crystal; symmetry; case; functional; calculated direct band gap [eV]
hexagonal YAgO2; P63/mmc; +3.6% isotropic strain within the (0001) plane; PBEsol; 2.630
trigonal YGaO3; P3m1; -; HSE06; 2.665
K2NiF4-type Rb2MgF4; I4/mmm; -; HSE06@PBE; 8.834
triclinic H2TeO3; P1; -; GW (G0W0@PBE); 5.519